DFT results

formula; symmetry; method; net moment [μB per atom]
BaAu2VSe4; I222; r2SCAN+rVV10; 0.00
monoclinic Fe2 S3 Sb1; No. 6; r²SCAN; 0.00
monoclinic Fe1 Pt1 Sb4; No. 10; r²SCAN; 0.00
Ce2CrN3; Immm; r²SCAN; 0.00